Simulation summary

At the r2SCAN shifted to the HSE06 gap level, Rb2ZnSn [Cmcm] shows a RI at 589 nm (along a) of 3.53, a refractive index along the b axis at 589 nm of 5.20 and a real part of the refractive index for E ∥ c at 589 nm of 3.98.